compound  space group  case  theory  2000 nm birefringence
Ca2BiCl  R-3m  gap: own, wavelength: 2000, thickness: 500  r2SCAN+rVV10  0.084